Pm-3m TmIn3(110) on P-3m1 Sm2O2S(01-11) | r²SCAN+rVV10 with HSE06 band edges (remark: this method failed a lab check: a barrier's change between two metals on one substrate; 4f levels left out) | electron barrier: 1.05 eV | hole barrier: 2.88 eV